[BEEF-vdW on rescaled rev-vdW-DF2 geometries] atomic fluorine on Al(111), F areal density 2.0 nm⁻², minimum-energy site (remark: the same calculation in rev-vdW-DF2 missed its lab check on pure metals; has an imaginary mode, so a lower structure may lie near): adsorption energy (F taken from gaseous HF minus ½ H2, negative if exothermic) = -1.46 eV
[r²SCAN+rVV10] free-standing (100) slab of polar orthorhombic (Pca21) ZrO2 with 6 cation layers, bulk P along [001], 1 surface oxygen per face per 26 Å² cell replaced, each by 2 chlorine atoms (remark: not checked against measurements): average bond length in cation layer 1 from the surface (averaged over both surfaces) = 2.160 Å, average bond length in cation layer 2 from the surface (averaged over both surfaces) = 2.156 Å, average bond length in cation layer 3 from the surface (averaged over both surfaces) = 2.149 Å
[r²SCAN+rVV10] one Zn atom on free-standing monolayer 1H-MoS2 with one S vacancy in the upper face, at the transition state for passing through: height above the mid-plane of the sheet = -2.04 Å, Bader partial charge of zinc = 0.82 e, Hirshfeld magnetic moment of Zn = 0.04 μ_B, net magnetic moment (spin) = 0 μ_B, nearest-neighbour Zn–S distance = 2.13 Å, nearest-neighbour Zn–Mo distance = 2.61 Å
[ωB97M-V//ωB97X-D3(BJ)] gaseous BF2(NH3), name: amminedifluoroboron (remark: not checked against measurements): IP_vert = 6.90 eV, adiabatic EA (anion relaxes to weakly associated fragments) = 0.79 eV, negative-ion vertical detachment energy (ion made up of loosely held fragments) = 2.03 eV
[r²SCAN+rVV10] (2,4-dimethylpentadienyl)(ethylcyclopentadienyl)ruthenium adsorbed on W(110), with half a layer of O in threefold hollows (2×1), non-dissociative adsorption, θ = 0.88 nm⁻²: total Bader charge summed over the adsorbate atoms, net of nuclear charge = 0.16 e, ΔWF on adsorption = -1.29 eV
[harmonic transition-state theory on optB88-vdW//rev-vdW-DF2] the reaction cyclo[C(CH2CH3)CH2CH2CH2CH]* → cyclo[C(CH2CH3)CH2CH2CHCH]* + H* on Rh(111) (remark: the same calculation in rev-vdW-DF2 missed its lab check on barriers): log10(k1/s⁻¹), forward step, T = 200 °C = 9.6, log10(k1/s⁻¹), forward step, T = 300 °C = 10.2, log10(k1/s⁻¹), forward step, T = 400 °C = 10.6, log10 of the site-normalized backward rate constant in s⁻¹ at unit coverages, 300 °C = 6.5, log10 of the reactive sticking coefficient at 300 °C = 0.0
[r²SCAN] SiC (F-43m), under (111)[11-2] shear, all other stress components relaxed: minimum eigenvalue of the acoustic tensor at 38.5% shear strain = 20.3 GPa
[B2GP-PLYP-D3(BJ)//ωB97X-D3(BJ)] gas-phase dissociative ionization e⁻ + FeCpCl → FeCp + Cl⁺ + 2 e⁻ (remark: not checked against measurements; a ground state's spin is unsure): thermochemical threshold Eth(0 K) = 17.60 eV
[RPA+rSE@PBEsol//r²SCAN+rVV10] H2S adsorbed on α-cristobalite SiO2(101) with 4.9 single silanols per nm², coverage 0.61 per nm², intact (remark: the same calculation in CCSD(T)-corrected RPA+rSE missed its lab check): energy of adsorption, negative when adsorption is favorable = -0.37 eV
[r²SCAN on r²SCAN+rVV10 geometries] Si-terminated bare CoSi2(111) surface (outermost trilayer Si-Co-Si), surface Co atom (bonded to 4 Si, and to N of the adsorbate; 0.7 Å above the adsorbate-free surface's top heavy atom) beside reacted N2O (split into N2 (on Co) and O (on Si)), surface concentration Γ = 0.91 nm⁻² (remark: other products may be lower): atoms-in-molecules (AIM) charge on Co in the ground state = -0.10 e, Bader atomic charge q(Co) in the core-hole final state, hole charge counted = -0.08 e
[RPBE] Mg on a Cu site at the Σ5 (310)[001] symmetric tilt grain boundary of θ-phase CuAl2, areal solute density 1/0.91 nm⁻² (remark: not checked against measurements): lowest segregation energy, referenced to a substitutional site in bulk CuAl2 (negative values favour segregation) = -0.21 eV
[HISS] O vacancy with added F near the interface of SiO2 on the polar faces of GaN, amorphous SiO2 on GaN(0001) (Ga face), interface no. 1, 0.7 Å from the interface into the SiO2 (remark: one site in one model; shallow levels aren't counted): stable charge state q at EF = EV (GaN) = 1 e, stable defect charge state at EF = EC of GaN = 0.00 e
[r²SCAN+rVV10 on rescaled r²SCAN geometries] tantalum nitride (Ta2N) (P-31m), chlorine trapped by the nitrogen vacancy, minimum-energy V_N site, Cl neighbors: 6 Ta (remark: not checked against measurements; the lowest interstitial has a host atom off its site, which may take a high barrier to reach): interstitial Cl–vacancy binding energy without zero-point correction (positive = attractive) = 2.50 eV, Eb(Cl–vacancy) for interstitial Cl (positive = bound, incl. r²SCAN ZPE) = 2.49 eV
[scalar-relativistic r²SCAN] neutral N atom interacting with a neutral Kr atom in vacuum, zero of energy at infinitely separated atoms, lowest electronic state obtained (remark: not checked against measurements): energy relative to the separated atoms at R = 0.4 Å = 1027.7 eV, energy relative to the separated atoms at R = 0.45 Å = 743.0 eV, energy relative to the separated atoms at R = 0.5 Å = 551.1 eV, energy relative to the separated atoms at R = 0.6 Å = 324.1 eV, energy relative to the separated atoms at R = 0.7 Å = 200.1 eV, energy relative to the separated atoms at R = 0.8 Å = 122.9 eV
[PBE0-D3(BJ)//ωB97X-D3(BJ)] gaseous IrBr2⁺, quintet, cation of: iridium dibromide (remark: the singlet is spin-contaminated, so the true gap may differ much; a ground state's spin is unsure): ΔE(quintet → singlet) excluding zero-point energy = 0.40 eV
[PBEsol on r²SCAN+rVV10 geometries] wurtzite GaN(0001) capacitor with Ti(0001) electrodes under short-circuit boundary conditions, 8 cation planes thick, hcp Ti strained to fit the film, single domain (remark: the same calculation in HSE06 missed its lab check; an electrode reconstructed; an interface reacted; carriers spilled into the film in r2SCAN+rVV10, so barriers and fields reflect a pinned band edge, not the interface; in GaN, electron barriers came out too high and hole barriers too low): electron injection barrier at the electrode from which the polarization points away = -0.18 eV, n-type Schottky barrier with polarisation pointing towards the interface = 0.99 eV, hole SBH at the interface on the tail side of the polarization vector = 2.06 eV, φBp at the interface where P points from the film into the electrode = 0.89 eV
[DD-PBE0 on HSE06 geometries] cubic In2O3, In-site Li, charge -1, spin 1/2, on the In site with 6 O at a mean 2.19 Å, about C1 symmetry, nucleus: In with 6 O at 2.13 to 2.26 Å, 2.26 Å from the atom with the most spin (remark: this charge is never the stable one; the isotropic part lacks core polarization): isotropic hyperfine coupling constant a_iso for ¹¹⁵In = -66.9 MHz, anisotropic ¹¹⁵In hyperfine interaction constant b (A∥ = a + 2b) = -2.38 MHz
[r²SCAN ΔSCF on HSE06 geometries] HfO2/SiO2 on strained Si0.5Ge0.5(001) lattice-matched in plane to Si, Si atom (bonded to 4 O at 1.62 to 1.63 Å; 2.4 Å into the amorphous SiO2 from the Si0.5Ge0.5/SiO2 interface at the channel's lower face) in a stack (remark: atoms' shifts narrowly missed their lab check; one small model of the interface; the alloy is an ordered stand-in; the frozen core made Si's shifts 12% too large in test molecules; includes this model's interface dipole): Si 2p CLS vs. mean BE inside Si0.5Ge0.5 = 3.91 eV
[transition-state theory on optB88-vdW//r²SCAN+rVV10] bare (111) face of platinum, reaction Mo(NtBu)2(NMe2)2 → Mo(NtBu)2(NMe2)* + NMe2* (Mo(NtBu)2(NMe2)2 = bis(tert-butylimido)bis(dimethylamido)molybdenum), 1.07 nm² supercell, gas pressure 10 Pa (remark: r2SCAN+rVV10 missed its lab check on sticking probabilities; its electronic state is in doubt; the saddle may be that of another motion): log10 k_fwd (k_fwd in s⁻¹, adsorbed reactant) at 250 °C = 9.9
[r²SCAN+rVV10] Pca2_1 ZrO2:Ce (12.5% of cation sites) with the dopants placed in successive adjacent cation planes perpendicular to the polar phase's c axis, Zr28Ce4O64 cell at zero stress, coherent polarization reversal in which polar layers become spacers and vice versa (remark: this method missed its lab check; real films switch at far lower fields): intrinsic coercive field from max. dE/dP along the path, forward switching = 5.2 MV/cm, theoretical intrinsic coercivity from the steepest slope of the polarization-reversal path, backward = 5.2 MV/cm
[B2GP-PLYP-D3(BJ)//ωB97X-D3(BJ)] gas-phase dissociative ionization e⁻ + GeMe3(OAc) → GeMe3⁺ + OAc + 2 e⁻ (remark: not checked against measurements): thermochemical threshold Eth(0 K) = 10.72 eV
[r²SCAN] In-Ga-Zn oxide (amorphous, 2:2:1 metal atomic ratio), In atom (bonded to 6 O at 2.08 to 2.32 Å), quenched, defect-free, sample ID 4 (remark: such values missed their lab check, which had only other elements; a learned potential made the glass): ¹¹⁵In quadrupolar coupling constant C_Q = -186 MHz, electric-field-gradient (EFG) asymmetry η = 0.70
[r²SCAN+rVV10] Sr-Ti codoped zincblende GaN with 12.5% and 12.5% of the cations replaced, respectively, fully relaxed, single Ga36Sr6Ti6N48 SQS: effective CN of Ga = 3.9, average bond distance of Ga to its bonded neighbors = 1.962 Å, effective CN of Ti = 3.9, average bond distance of Ti to its bonded neighbors = 1.925 Å, effective CN of Sr = 4.0, average bond distance of Sr to its bonded neighbors = 2.384 Å
[r²SCAN + Boltzmann transport with a constant mean free path] Mg2Ir5GaB2 (P4/mbm), r2SCAN structure (remark: not checked against measurements): orbital MR (B ⊥ I, Bλ = 100 T nm, three-axis average) = 3.9 %, orbital MR (B ⊥ I, Bλ = 1000 T nm, three-axis average) = 84 %, longitudinal Lorentz-force magnetoresistance Δρ/ρ0 (three-axis mean, B × mean free path = 100 T nm) = 2.1 %, longitudinal Lorentz-force magnetoresistance Δρ/ρ0 (three-axis mean, B × mean free path = 1000 T nm) = 41 %
[PBEsol ΔSCF on r²SCAN+rVV10 geometries] clean (0001) face of Al2O3 in the alpha phase, Cl atom (in CH3Cl2Si; bonded to Si, and to Al of the surface) of reacted SiMeCl3 (split into CH3Cl2Si (on Al and O) and Cl (on Al)), surface concentration Γ = 0.73 nm⁻² (remark: its lab check passed, but had no case like this; other products may be lower): Cl 2p3/2 BE (vs. E_vac of the adsorbate-free surface, one-point calibration to experiment) = 205.58 eV
[ωB97M-V//ωB97X-D3(BJ)] PF3⁺ + Ni(PF3)3 + 2e⁻ fragmentation channel of gas-phase Ni(PF3)4 under electron impact (remark: not checked against measurements): thermochemical threshold Eth(0 K) = 12.85 eV
[CCSD(T)//ωB97X-D3(BJ)] reaction InCl2(AsH3)(g) + e⁻ → InCl(AsH3)⁻(g) + Cl(g) (remark: not checked against measurements): thermochemical threshold Eth(0 K) = 1.54 eV
[rev-vdW-DF2] reaction Ti(N(CH3)2)3* → Ti(N(CH3)2)2* + N(CH3)2* on Al-terminated γ-TiAl(110) (remark: this method missed its lab check; the program warned about an electronic state): barrier height from the adsorbed reactant to the transition state = 1.02 eV
[GGA-PBEsol] rutile TiO2 with 1 Si for Ti in 8 formula units, (110) film clamped to the lattice of SnO2, space group P1 (remark: not checked against measurements; for one orientation of the dopants): strain energy relative to the unstrained cell = 322.3 meV per formula unit, mean biaxial stress (negative if compressive) = 11.4 GPa, imposed in-plane lattice strain via the basal cell edge (+ = tensile) = 4.80 %, in-plane misfit strain from the c lattice constant (tensile positive) = 10.23 %
[r²SCAN+rVV10] tetragonal-phase HfO2 with space group P42/nmc, in-plane lattice fixed to the polar phase's (011) plane at +2% biaxial strain, most stable orientation of this phase (remark: the tetragonal cell is distorted, and is tetragonal only on average): mass density ρ = 10.350 g cm⁻³, effective frequency of the polar phonons = 253 cm-1
[LAK on r²SCAN geometries] non-crystalline In-Ga oxide of metal composition In:Ga = 1:1, Ga atom (bonded to 6 O; 3.30 Å from the defect) at an O vacancy holding two H (charge +2; as one H on metal and a hydroxyl; the missing O was bonded to 1 In and 2 Ga; nearest metals Ga at 1.6 Å, In at 2.1 Å, Ga at 2.7 Å, Ga at 3.0 Å and In at 3.2 Å) (remark: such values missed their lab check; a learned potential made the glass): nuclear quadrupole coupling constant C_Q of ⁷¹Ga = -13.8 MHz
[LAK on r²SCAN geometries] In-Ga-Zn oxide (amorphous, 2:1:2 metal atomic ratio), Ga atom (bonded to 4 O; 3.70 Å from the defect) at interstitial H (charge -1; as H on metal; nearest metals Zn at 1.7 Å, In at 1.8 Å, In at 2.4 Å, In at 3.1 Å and Zn at 3.6 Å) (remark: such values missed their lab check; a learned potential made the glass; usually not the lowest form at this charge): nuclear quadrupole coupling constant C_Q of ⁷¹Ga = -13.0 MHz